Computed values

crystal & space group & expt. & method & calculated band-gap energy [eV] \\
\hline
stannite ZnCu$_{2}$GeSe$_{4}$ & #121 & ZnCu2GeSe4 (tetragonal): band gap = 1.63 eV & HSE06 & 0.88 \\